Computed values

Formula; System; Method; Remark; Result
amorphous In-Ga-Zn-O (In:Ga:Zn = 4:2:3); O atom (bonded to 2 In and 2 Zn at 1.90 to 2.27 Å), defect-free, quenched sample 1; r2SCAN with semicore states; "such values missed their lab check; a learned potential made the glass; the sign means little, as η is near 1"; nuclear quadrupole coupling constant C_Q of ¹⁷O -1.25 MHz
amorphous InGaZnO4 of low density (4.75 g/cm³); "O atom (of a hydroxyl; neighbours In at 2.18 Å (which has 5 O), In at 2.26 Å (5 O), In at 2.28 Å (5 O); H at 0.999 Å; 1.0 Å from the defect) at interstitial H (charge +1; as a hydroxyl; nearest metals In at 2.5 Å, In at 2.5 Å, Zn at 2.6 Å, In at 2.7 Å and In at 2.7 Å)"; HSE06 on r2SCAN geometries; "such values missed their lab check; a learned potential made the glass"; "nuclear quadrupole coupling constant C_Q of ¹⁷O -4.29 MHz; electric field gradient asymmetry parameter 0.49"
amorphous ternary oxide containing gallium and zinc in a mole ratio of 1 to 1; O atom (bonded to 2 Ga and 1 Zn at 1.81 to 2.02 Å), defect-free, quenched sample 1; r²SCAN; "such values missed their lab check; a learned potential made the glass"; "nuclear quadrupole coupling constant C_Q of ¹⁷O 4.98 MHz; electric field gradient asymmetry parameter 0.71"
amorphous ternary oxide containing gallium and zinc in a mole ratio of 1 to 2; "O atom (neighbours Ga at 1.85 Å (which has 4 O), Zn at 1.97 Å (3 O), Zn at 2.06 Å (3 O), Zn at 2.09 Å (5 O); 2.75 Å from the defect) at an O vacancy (charge 0; the missing O was bonded to 1 Ga and 2 Zn; nearest metals Ga at 1.5 Å, Zn at 1.6 Å, Zn at 2.0 Å, Ga at 3.1 Å and Zn at 3.6 Å)"; HSE06 on r2SCAN geometries; "such values missed their lab check; a learned potential made the glass; the sign means little, as η is near 1"; "nuclear quadrupole coupling constant C_Q of ¹⁷O -2.76 MHz; electric field gradient asymmetry parameter 1"